DFT results

Crystal  Space group  System  Method  Remark  Electron affinity [eV]  measured
BiSbTe3  -  two-dimensional crystal  DFT-PBEsol  -  4.38  -
Ga4SeS3  Cm  sheet, 1 layer  rev-vdW-DF2  doubtful  4.05  -
SiSn  No. 25  (100) surface plane, H-terminated 10.7 Å slab  DFT-HSE06  -  3.39  -
Bi2O2Se  I4/mmm  (101) surface, 11.2 Å film  PBE+D4  -  3.27  -
TiO2-II  Pbcn  (001) surface, 4.9 Å film  DFT-HSE06  -  3.99  TiO2 (phase not stated): electron affinity 4 eV
cubic K2PtBr6  Fm-3m  (111) surface, 12.2 Å film  HSE06@PBE  -  4.71  -
tin(II) oxide  No. 31  two-dimensional crystal, 1 monolayer  DFT (LDA)  -  3.27  SnO (P4/nmm): electron affinity 3.8 eV (printed film about 4 nm thick, UPS)
tungsten(IV) sulfide  -  Te_S in a sheet, 1 out of 24  DFT-r2SCAN  doubtful  3.85  -
Zn4S3Se  No. 156  (11-20) surface plane, 3.8 Å slab  DFT (LDA)  -  3.37  -
Sb2SeTe2  No. 160  two-dimensional crystal, 2-layer slab  HSE06@PBE  doubtful  3.89  -
diantimony tritelluride  No. 62  two-dimensional crystal, 1 monolayer  DFT (LDA)  -  4.32  -
MoSTe  No. 160  two-dimensional crystal, 1 monolayer  HSE06@PBE  doubtful  4.43  -